First-principles data

Sc5NO5 (C2/m), (100) surface, 14.0 Å film / HSE (remark: doubtful: it includes the strain energy of another functional's geometry) / surface energy γ: 2.42 J m⁻²
Li$_2$O (110) (No. 136), film thickness 9.1 Å / EV93 / calculated E$_g$ (direct): 1.571 eV
Ga$_2$NAs (11$\bar{2}$0) (No. 160), film thickness 7.2 Å / GGA-PBEsol / surface energy γ: 0.28 J m⁻²
Al$_2$CuNi$_3$ (No. 123) / r2SCAN+rVV10 / formation enthalpy: -0.45 eV/atom
Zn$_5$Ag$_4$ (100) (No. 139), film thickness 12.4 Å / OFR2 / workfunction: 4.12 eV
ZnPt$_9$Ti$_2$ (No. 123), neutral Pt vacancy defect (site 1 of 4), 24-atom supercell, referenced to the pure elements / r²SCAN / defect formation energy: 1.73 eV
VTi$_7$C$_4$ (No. 160) / GGA-PBEsol / DOS within ~0.4 eV of E$_F$: 0.626 states/eV per atom / G$_H$: 71.25 GPa / VRH-averaged elastic modulus E: 184.0 GPa / elastic constant C$_{11}$: 284.5 GPa / elastic constant C$_{12}$: 98.34 GPa / elastic constant C$_{13}$: 66.17 GPa
YSc4InN6 (P-3m1), neutral Sc vacancy (site 2 of 2), 36-atom cell / r2SCAN+D3(BJ)-ATM (remark: doubtful: the moment doesn't fit the electron count, so bands are partly filled on this k-mesh) / cell spin magnetic moment: 2.034 μ_B / maximum spin magnetic moment on a single atom: 0.350 μ_B